r2SCAN+rVV10 gives C₁₆H₁₄ (space group C2/c) a m*_h,a of 1.8 m_0 and a b-axis hole effective mass of 13 m_0.
r2SCAN+U+rVV10 predicts that Cl₆MnRbRu (space group P312) has a m* of holes parallel to the (001) plane of 7.6 m_0 and a m_h* along c of 13 m_0.
DFT-r2SCAN gives CaHP (space group P2₁/m) a hole effective mass along [101̄] of 0.44 m_0, a b-axis hole effective mass of 0.44 m_0 and a m*_h (22° off [101]) of 0.52 m_0.
r2SCAN+rVV10 predicts that C7H16B9N (space group Cc) has a b-axis hole effective mass of 7.7 m_0, a m*_h (19° off [101]) of 19 m_0 and a m*_h (12° off [101̄]) of 47 m_0.
DFT-r2SCAN gives LiNPaSe (space group R3̄m) a m* of holes parallel to the (001) plane of 7.2 m_0 and a m_h* along c of 20 m_0.
DFT-r2SCAN gives beta-zinc tetraborate a b-axis hole effective mass of 1.2 m_0, a m_h* along c of 1.6 m_0 and a m*_h,a of 2.2 m_0.
DFT-r2SCAN gives AsCaP (space group Cc) a valence-band hole effective mass at an angle of 8° to the reciprocal axis a* of 0.30 m_0, a valence-band hole effective mass at an angle of 8° to c of 0.47 m_0 and a b-axis hole effective mass of 1.9 m_0.
DFT-r2SCAN predicts that BiCaO₃ (space group R3) has a m* of holes parallel to the (001) plane of 10 m_0 and a m_h* along c of 3.9 m_0.